Calculated properties

With r²SCAN, we obtain for the (11-20) surface of LiMgH3 (R-3) (9.9 Å film) a CBM depth below vacuum of 1.7 eV.

Calculations on an isolated sheet of NaH3O2 (Pbca) (1 layer) with r2SCAN+D3(BJ) yield a CBM depth below vacuum of 0.9 eV.

With HSEsol, we obtain for a film, in (0001) orientation, of lanthanum bromide (LaBr3) (about 11 Å thick, with Cl for the outermost Br) a CBM depth below vacuum of 2.5 eV.

With rVV10, we obtain for an isolated sheet of HBiSe2O6 (Cmc2_1) (2 layers) (remark: doubtful) a CBM depth below vacuum of 3.0 eV.

With HSE12, we obtain for the (010) Cd2HgSeTe2 surface (Cmc2_1) (7.8 Å film) a CBM depth below vacuum of 3.8 eV.

With LDA, we obtain for the (010) BaSnS3 surface (Pnma) (7.9 Å film) a CBM depth below vacuum of 4.0 eV.

With r2SCAN+D4, we obtain for the (11-20) MgCd2STe2 surface (P3m1) (6.6 Å film) a CBM depth below vacuum of 3.6 eV.

With mBEEF, we obtain for the (110) Al2SiTe surface (I-42d) (14.7 Å film) a CBM depth below vacuum of 4.5 eV.